Calculated properties

HSE06 ΔSCF on r2SCAN+rVV10 geometries predicts that a surface N atom (bonded to H and 2 Si, and to Si of the adsorbate; 1.0 Å below the adsorbate-free surface's top heavy atom) beside intact adsorbed SiH2I2 on a-Si$_3$N$_4$ with 4.3 NH$_2$/nm² and 4.3 NH/nm² (coverage 0.86 per nm²) (remark: its lab check passed, but had no case like this; one small patch, and a learned potential made the glass; the surface is metastable, as it has a lower form; partly dissociated, with a bond stretched by over 18%) has a core-level N 1s binding energy (from the vacuum level of the adsorbate-free surface, calibrated to one measured line) of 402.55 eV and a core-level N 1s binding-energy shift (relative to the substrate's own line) of 1.48 eV. r2SCAN ΔSCF on r2SCAN+rVV10 geometries gives an N atom (in NH2; bonded to 2 H, and to 2 Ru of the surface) of reacted NH (turned into NH2 (with H from the slab, on Ru)) on H/Ru(0001) (1 ML, fcc hollow) (coverage 0.99 per nm²) (remark: other products may be lower) a core-level N 1s binding energy (from the Fermi level, calibrated to one measured line) of 398.10 eV.